Q: What does SevenNet-0 (machine-learned potential) give for Ta2NbCo9 (P4/mmm) (+1.5% uniaxial strain along [110], other dimensions held)?
A: The energy relative to the unstrained cell is 2.584 meV/atom and the uniaxial stress, positive in tension is 4.428 GPa.

Task: estimate the DFT-PBE result for niobium monophosphide (I4₁md) (-3% biaxial strain in the (110) plane).
Answer: energy relative to the unstrained cell 41.57 meV/atom and mean in-plane stress, positive in tension -14.70 GPa

Q: What does DFT (r2SCAN) give for TiWO₅ (Pmn2₁) (+6.75% shear strain between [010] and [001])?
A: The energy relative to the unstrained cell is 11.21 meV/atom and the shear stress is 4.005 GPa.

Q: What does DFT-PBEsol give for SrHfCu₈Ge₂ (Cmmm) (-2.4% biaxial strain in the (010) plane, other dimensions held) (remark: doubtful)?
A: The energy relative to the unstrained cell is 17.45 meV/atom.

Q: What does MACE-MPA-0 (machine-learned potential) give for In4GaP2As3 (Imm2) (+3% biaxial strain in the (100) plane, other dimensions held)?
A: The energy relative to the unstrained cell is 20.03 meV/atom and the mean in-plane stress, positive in tension is 3.663 GPa.

Q: What does DFT-PBEsol give for TaNb₂VO₁₀ (Pm) (-1% uniaxial strain along [100])?
A: The energy relative to the unstrained cell is 1.092 meV/atom and the uniaxial stress, positive in tension is -2.395 GPa.

Q: What does SevenNet-0 (machine-learned potential) give for Zr₂TiN₃ (P2₁/m) (+2% biaxial strain in the (010) plane, other dimensions held)?
A: The energy relative to the unstrained cell is 15.99 meV/atom and the mean in-plane stress, positive in tension is 10.60 GPa.

Q: What does DFT-PBE give for rutile TiO2 (P42/mnm) (-2.4% uniaxial strain along [001])?
A: The energy relative to the unstrained cell is 7.598 meV/atom and the uniaxial stress, positive in tension is -9.546 GPa.

Task: estimate the PET-OMAD-S (machine-learned potential) result for 3C-carborundum (F4̄3m) (+3% biaxial strain in the (111) plane).
Answer: energy relative to the unstrained cell 30.51 meV/atom and mean in-plane stress, positive in tension 14.88 GPa

Q: What does DFT-PBE give for Ga₃AlP₃As (Cm) (+2.4% biaxial strain in the (001) plane, other dimensions held)?
A: The energy relative to the unstrained cell is 11.98 meV/atom and the mean in-plane stress, positive in tension is 3.662 GPa.

Q: What does PET-OMat-S (machine-learned potential) give for PtNi₂ (Immm) (-2% uniaxial strain along [100])?
A: The energy relative to the unstrained cell is 4.088 meV/atom and the uniaxial stress, positive in tension is -5.457 GPa.

Q: What does PET-OMat-S (machine-learned potential) give for SrCaMg4 (P63mc) (-3% biaxial strain in the (0001) plane)?
A: The energy relative to the unstrained cell is 10.63 meV/atom and the mean in-plane stress, positive in tension is -2.106 GPa.

Q: What does PBE+D3(BJ) give for ordered PtS₀.₅Se₁.₅ (P3m1) (+1.2% uniaxial strain along [11-20])?
A: The energy relative to the unstrained cell is 1.202 meV/atom and the uniaxial stress, positive in tension is 1.686 GPa.

Q: What does DFT-PBEsol give for HfTiO4 (I-4m2) (+3% uniaxial strain along [001], other dimensions held)?
A: The energy relative to the unstrained cell is 7.025 meV/atom and the uniaxial stress, positive in tension is 6.302 GPa.

Q: What does CHGNet 0.3.0 (machine-learned potential) give for CdZnSSe (Pmm2) (+3.6% uniaxial strain along [010])?
A: The energy relative to the unstrained cell is 3.320 meV/atom and the uniaxial stress, positive in tension is 1.088 GPa.

Task: estimate the DFT-PBEsol result for AlGa2N3 (Cmc21) (+3.6% uniaxial strain along [010], other dimensions held).
Answer: energy relative to the unstrained cell 15.08 meV/atom and uniaxial stress, positive in tension 12.05 GPa